Calculated properties

compound & system & functional & result \\
\hline
Ruddlesden–Popper Sr4Ti3O10 & Al interstitial & the study of a defect (r²SCAN, against HSE06's band edges) & defect's formation energy in mid-gap, under the growth that favours it -2.34 eV; interstitial's formation energy in mid-gap, from its element -2.89 eV \\
Cu3Au-type Ni3Sn & - & r2SCAN meta-GGA & shear modulus 86 GPa; Young's modulus 224 GPa \\